First-principles data

intermetallic TiTaNbRu3 [Amm2] | DFT (r2SCAN) | density of states within about 0.2 eV of the Fermi level: 0.717 states/eV per atom
intermetallic MnCoNi6 [C2/m], -1% biaxial strain in the (001) plane | DFT-PBEsol | density of states within about 0.2 eV of the Fermi level: 1.330 states/eV per atom | spin polarisation near the Fermi level: -61.06 % | largest spin moment on one atom: 3.067 μB
Bi2SbTe3 [P-3m1] | WC | density of states within about 0.2 eV of the Fermi level: 0.625 states/eV per atom
intermetallic CaLi5 [P6/mmm] | DFT-PBE | density of states within about 0.2 eV of the Fermi level: 0.601 states/eV per atom